First-principles data

[r²SCAN] CaCu2Si (P63/mmc): phonon-limited resistivity at 300 K = 12 μΩ cm
[GGA-PBEsol] rhombohedral BaAg2Ga (R-3m, rhombohedral) (remark: doubtful): phonon-limited resistivity at 300 K = 82 μΩ cm